Calculated properties

Compound & Case & Method & Remark & Result \\
\hline
β-Si3N4(10-10) with 4.5 NH2 and 4.5 NH per nm² & etch step (*N)3Si(NH2) + HF(g) + HF(g) → (*N)2SiF(NH2) + *NH + HF(g) (HF breaking the Si-N back bond, with a second HF as the proton's relay), 1.32 nm² cell & r2SCAN+rVV10 & the saddle covers only a later part of the step; charges from the smooth valence density & Bader charge of the reacting N atom at the transition state -2.05 e; Bader charge of the reacting Si atom at the transition state 3.03 e \\
otherwise H-covered GaN(0001) & reaction GaCl(g) + NH2* → NH(GaHCl)* (insertion in a surface bond) at a surface Ga atom, H on three top atoms in four, a neighbouring Ga bears H, 1.05 nm² cell & r2SCAN+rVV10 & the surface rearranged as it relaxed & Bader charge of the reacting N atom at the transition state -1.37 e; Bader charge of the reacting H atom at the transition state -0.08 e; Bader charge of the reacting Ga atom at the transition state 1.36 e \\
bare Ru(0001) & reaction [C6H5N]H* + Ru(EtCp)(dmpd) → [C6H5N]Ru(EtCp)* + Hdmpd (Ru(EtCp)(dmpd) = (2,4-dimethylpentadienyl)(ethylcyclopentadienyl)ruthenium) at a full inhibitor layer of aniline (bound by aniline → C6H6N* + ½ H2; 1.9 per nm²), 1.57 nm² cell & r2SCAN+rVV10 & - & Bader charge of the reacting N atom at the transition state -1.11 e; Bader charge of the reacting H atom at the transition state 0.24 e; Bader charge of the reacting Ru atom at the transition state 0.86 e; Bader charge of the reacting C atom at the transition state -0.23 e \\
amorphous SiO2 surface bearing 4.1 OH groups per nm² & reaction [C6H4N3]* + Ru(tmm)(CO)3 → [C6H4N3]Ru(tmm)(CO)2* + CO (Ru(tmm)(CO)3 = tricarbonyl(trimethylenemethane)ruthenium) at a full inhibitor layer of benzotriazole (bound by benzotriazole + OH* → C6H4N3* + H2O; 2.1 per nm²), less one molecule per cell,, 1.45 nm² surface unit cell & r2SCAN+rVV10 & an unconfirmed saddle; one patch of a glass that a learned potential made; the reference layer relaxed to a lower form; the slab has a lower form & Bader charge of the reacting N atom at the transition state -0.66 e; Bader charge of the reacting Ru atom at the transition state 0.86 e; Bader charge of the reacting C atom at the transition state 1.14 e \\
amorphous Al2O3 with 7.2 OH per nm² & reaction [C4H12NSi]* + Ru(tmm)(CO)3 → [C4H12NSi]Ru(tmm)(CO)2* + CO (Ru(tmm)(CO)3 = tricarbonyl(trimethylenemethane)ruthenium) at a full inhibitor layer of bis(dimethylamino)dimethylsilane (bound by SiMe2(NMe2)2 + H* → SiC4H12N* + C2H7N; 1.8 per nm²), 1.11 nm² cell & r2SCAN+rVV10 & an unconfirmed saddle; one patch of a glass that a learned potential made; the slab has a lower form & Bader charge of the reacting N atom at the transition state -1.48 e; Bader charge of the reacting Ru atom at the transition state 0.86 e; Bader charge of the reacting C atom at the transition state 1.11 e \\